formula & space group & system & theory & remark & result \\
\hline
gaseous CHF2CN & - & name: difluoroacetonitrile & G0W0@ωB97X-D3(BJ)//ωB97X-D3(BJ) & - & negative of the energy of occupied level 1 relative to vacuum, counted from the highest, degenerate levels grouped 13.9 eV; negative of the energy of occupied level 2 relative to vacuum, counted from the highest, degenerate levels grouped 14.2 eV; negative of the energy of occupied level 3 relative to vacuum, counted from the highest, degenerate levels grouped 15.2 eV; negative of the energy of occupied level 4 relative to vacuum, counted from the highest, degenerate levels grouped 16.2 eV; negative of the energy of occupied level 5 relative to vacuum, counted from the highest, degenerate levels grouped 16.9 eV \\
the reaction MoH2Cp2* → MoH2(Cp)* + (Cp)* on Mo(110) precovered with 11.4 O per nm² & - & 1.75 nm² cell & harmonic transition-state theory on optB88-vdW//rev-vdW-DF2 & the same calculation in rev-vdW-DF2 missed its lab check on clean surfaces' barriers; an adsorbate's ring lies on the surface, and has nearly left its metal; the layer has a lower arrangement that the search missed; the barrier may be far too high, as the path may not begin at the reactant's lowest pose; the saddle has no imaginary mode on a rigid slab; the layer rearranges into a higher form than its reference, and a lower one may exist; may be too fast, as any rise to the separated fragments isn't counted & log10 of the forward rate coefficient in s⁻¹ at 200 °C 3.7; log10 of the forward rate coefficient in s⁻¹ at 300 °C 5.2; log10 of the forward rate coefficient in s⁻¹ at 400 °C 6.3 \\
reaction iPr-dad* → CH3CH(CH2)NCHCHNCH(CH3)CH3* + H* on Al-terminated NiAl(100) & - & iPr-dad: 1,4-diisopropyl-1,4-diazabutadiene & optB88-vdW//rev-vdW-DF2 & the same calculation in rev-vdW-DF2 missed its lab check & activation energy (Ea) relative to the adsorbed reactant state 1.41 eV; transition-state energy referenced to the vapor-phase reactant -2.93 eV \\
BiSbTe3 & P2/m & Rh on Bi's site, an ordered alloy & DFT-HSE06 & - & shortest Rh–Te bond length, q = 0 2.67 Å; off-center displacement of Rh (charge state 0) 0.34 Å \\
α-Al2O3 & R-3c & interstitial Mo, net spin 1 μB at charge +5 and 2 μB at charge +4 & DFT-r2SCAN & the same atoms are lower as another defect; an unsure charge correction; one charge would lose its carrier to a band; this method missed its lab check & E(+5/+4) - E_VBM -0.10 eV; E_CBM - E(+5/+4) 7.25 eV \\
cubic purple plague & Fm-3m & fluorite-type structure, in shear on (111) along [11-2], other stresses relaxed & DFT-r2SCAN & - & interatomic distance of the Al-Al neighbours stretched most by the load at 0% strain in shear 3.003 Å; interatomic distance of the Al-Al neighbours stretched most by the load at 1.4% strain in shear 3.019 Å; interatomic distance of the Al-Al neighbours stretched most by the load at 3.5% strain in shear 3.045 Å; interatomic distance of the Al-Al neighbours stretched most by the load at 7% strain in shear 3.096 Å; interatomic distance of the Al-Al neighbours stretched most by the load at 10.5% strain in shear 3.148 Å; interatomic distance of the Al-Al neighbours stretched most by the load at 14% strain in shear 3.209 Å \\
rhombohedral Bi2Te3 & R-3m & W on Bi's site & DD-RSH-CAM & spin-orbit coupling matters here, and is left out; less sure for a partly filled d or f shell; a charge may not be stable; this method missed its lab check & E(+1/0) - E_VBM 0.03 eV; E_CBM - E(+1/0) 0.66 eV \\
α-cristobalite SiO2(101) (4.9 F/nm²) with 4.9 HF/nm² added & - & recoil ejection of HF from the surface, kick along the outward normal to the group HF as a whole, which has no covalent bonds to the surface and whose F lies 1.21 Å below the highest atom, 1.63 nm² cell at 0 K, one trajectory after a recoil of 1.106 eV & r2SCAN molecular dynamics & may be off, as the trajectory didn't conserve energy well & normal kinetic energy of HF at 154.3 fs 0.19 eV \\
2H-WS2 (P63/mmc) with a substitutional Cl_S density of 5.7×10²⁰ cm⁻³ (1.56% of the S sublattice) & - & bulk layered crystal, periodic array of neutral dopants, at the undoped r2SCAN+rVV10 lattice, site symmetry m, no spin-orbit coupling & r2SCAN on r2SCAN+rVV10 geometries & not checked against measurements; another form is close in energy, and other methods may prefer it & total magnetic moment per dopant 1 μ_B; site-projected magnetic moment of Cl 0.08 μ_B; magnetization on the sites adjacent to Cl 0.66 μ_B \\
BN & F-43m & B on N's site, charge +3, spin 1/2, about C1 symmetry, nucleus: B with 4 N at 1.54 to 1.55 Å, 3.53 Å from the atom with the most spin & DFT-HSE06 & this charge is never the stable one & nuclear quadrupole coupling constant of ¹¹B 0.65 MHz; quadrupole asymmetry parameter 0.14; spin density integrated over the atom's Voronoi cell 0.029 electrons; s-projected spin magnetization within the atom's PAW sphere 0.004 electrons; p-projected spin magnetization within the atom's PAW sphere 0.022 electrons \\
vacant oxygen site near the boundary between (11-20)-oriented ZnO and its amorphous Al2O3 overlayer & - & 3.8 Å into the ZnO from interface 1, at a site bonded to 4 Zn, Fermi level at the VBM of ZnO, against O2 molecules & HISS & one site in one model; not checked against measurements & formation energy (q = +2) -0.14 eV; formation energy (q = +1) 2.48 eV; formation energy (q = 0) 4.47 eV \\
clean Rh(111) & - & Ti atom (bonded to 4 O, and to Rh of the surface) of intact adsorbed Ti(OMe)4, coverage 1.01 per nm² & PBEsol ΔSCF on r2SCAN+rVV10 geometries & its lab check passed, but had no case like this; its calibration, in a metal, may not carry over; less sure for a transition metal in a compound & BE(Ti 2p3/2) relative to the Fermi edge with single-line experimental calibration 455.25 eV \\
•N≡Ga3 dangling bond with an added F, near the interface of Al2O3 on GaN(0001) & - & 1.3 Å into the GaN from interface 2, the N face, (000-1), of GaN against Al2O3 & DFT-r2SCAN & one site in one model; a lower structure may be missing; the passivant doesn't stay bonded at the defect; the defect moves or rebonds away from this site; its depth differs with its charge; the same calculation in HSE06 missed its lab check & -1/-2 trap level above the GaN valence band edge 1.49 eV \\
breaking of the silicon-silicon bond in Si(SiH3)(OH)2-SiH3 (a molecular model of silicon) by HF under aqueous conditions & - & 1 further explicit water, etchant at 1 mol/L, an alternative to the lowest path found, associative path & LC-ωPBE-D3(BJ)/SMD//B3LYP-D4 & this method missed its lab check & ΔG‡(25 °C, largest rise from reactants or any earlier minimum) 115.7 kJ/mol \\
step TiCl4(ad) + Si(ad) → TiCl3(ad) + SiCl(ad) on the Si/Ti termination of Ti5Si3(0001) & - & - & RPBE//rev-vdW-DF2 & the program warned about an electronic state; only an estimate, as no saddle converged & activation energy relative to the separately adsorbed reactants 0.71 eV \\
gas-phase dissociative electron attachment e⁻ + InCl3(OMe2) → InCl2(OMe2) + Cl⁻ & - & - & CCSD(T)//ωB97X-D3(BJ) & not checked against measurements & reaction threshold energy from thermochemistry at 0 K 0.47 eV \\
monoclinic HfO2 & P21/c & Mg on Hf's site next to interstitial Li, charge -1, atom: O with 1 Li at 2.02 Å, 2 Hf at 2.03 to 2.11 Å and 1 Mg at 2.17 Å, 2.0 Å from the defect & PBEsol ΔSCF on r2SCAN geometries & such values missed their lab check & O 1s XPS chemical shift vs. the equivalent site in the defect-free crystal -0.59 eV; O 1s core-level shift with respect to the site-averaged pristine bulk value -0.83 eV \\
net reaction Ni(PF3)4(g) + SiH2Cl2(g) = NiSi(s) + 4PF3(g) + 2HCl(g) & - & - & r2SCAN+rVV10//rev-vdW-DF2 & this method missed its lab check, putting depositions too far uphill & free energy change of the reaction at 200 °C, 1 bar of each gas 0.02 eV; free energy change of the reaction at 300 °C, 1 bar of each gas -0.57 eV; free energy change of the reaction at 400 °C, 1 bar of each gas -1.16 eV \\
a single Ni adatom on Zn(0001) & - & - & transition-state theory on r2SCAN+rVV10 & this method missed its lab check on barriers; the adatom is partly embedded, or the surface buckles under it; the prefactor is assumed, and may be tenfold off & adatom-surface atom exchange rate per path at 25 °C 1100 s⁻¹; adatom-surface atom exchange rate per path at 100 °C 130000 s⁻¹; adatom-surface atom exchange rate per path at 250 °C 3.1e+07 s⁻¹; adatom-surface atom exchange rate per path at 400 °C 6.8e+08 s⁻¹ \\
gas-phase dissociative ionization e⁻ + Se(NH2)(OtBu) → Se(NH2) + OtBu⁺ (rearranged) + 2 e⁻ & - & - & PBE0-D3(BJ)//ωB97X-D3(BJ) & not checked against measurements & reaction threshold energy from thermochemistry at 0 K 8.07 eV \\
a Ga vacancy near the interface of HfO2 on GaN(0001) & - & 3.5 Å into the GaN from interface 1, the Ga face, (0001), of GaN against HfO2, at a site bonded to 4 N & DFT-HSE06 & one site in one model; a metastable level; the defect moves or rebonds away from this site; includes a wider rearrangement of the stack; this method missed its lab check; includes rebonding & optical (vertical) defect level for charge +2 → +1, referenced to the valence band edge of GaN 3.50 eV; relaxation energy after the vertical transition from charge +2 to +1 1.14 eV; optical (vertical) defect level for charge +1 → +2, referenced to the valence band edge of GaN 0.59 eV; relaxation energy after the vertical transition from charge +1 to +2 1.77 eV; configuration coordinate displacement ΔQ for the +2/+1 transition 9.0 amu^½ Å \\
single Mg adatom on the Ru(10-10) surface & - & - & transition-state theory on PBEsol & the same calculation in r2SCAN+rVV10 missed its lab check on barriers; only a scale, as the barrier is under 3 kT & adatom hop rate per path along the easy diffusion direction at 250 °C 3.2e+11 s⁻¹; adatom hop rate per path along the easy diffusion direction at 400 °C 5.8e+11 s⁻¹ \\
bare p(2×2)-reconstructed Si0.5Ge0.5(100) surface with buckled dimers & - & one impact of a neutral 35 eV Ar atom, incident along the normal, aimed at a point 0.1 Å from the middle of the widest gap between the top atoms, on a line that passes 0.51 Å from Ge 2.9 Å below the top and 1.52 Å from Ge 4.3 Å below the top, slab at 0 K & PBEsol on r2SCAN geometries & not checked against measurements; not converged with the k-mesh; one trajectory, not a mean & post-impact energy of the relaxed slab and all species leaving it, kinetic energy excluded, with respect to the original slab and the isolated projectile 4.03 eV \\
Pca2₁ ZrO2 with 6.25% Ho on cation sites, compensated by vacancies on 1.56% of O sites & - & stress-free, one quasi-random Zr30Ho2O63 cell, single domain, axis 1 the long one and 3 along the polarization as counted from fluorite & DFT (LDA) & not checked against measurements & elastic constant C44 80 GPa; elastic constant C55 80 GPa; elastic constant C66 114 GPa \\